crystal	space group	system	method	remark	isotropic ²⁹Si hyperfine parameter A_iso [MHz]	²⁹Si dipolar hyperfine coupling T (A∥ = a_iso + 2T) [MHz]
4H-SiC	-	(F(C) + As(Si)) complex, 4H polytype, charge +1, spin 1/2, on the hexagonal site of Si and the quasi-cubic site of C, about C1 symmetry, nucleus: Si with 4 C at 1.88 to 1.89 Å, 2.94 Å from the atom with the most spin	r2SCAN on HSE06 geometries	the isotropic part lacks core polarization	-40.5	-2.25
diamond cubic Si	Fd-3m	Au on Si's site next to interstitial Mn, charge -1, spin 5/2, about C3v symmetry, nucleus: Si with 4 Si at 2.32 to 2.44 Å and 1 Mn at 2.50 Å, 2.5 Å from the atom with the most spin, mean of 3 alike	DD-PBE0 on HSE06 geometries	sensitive to the k-mesh; the isotropic part lacks core polarization	3.38	1.20